Computed values

When ZrTiSi4 (Amm2) is calculated with AM05, the calculated band gap is 0.00 eV.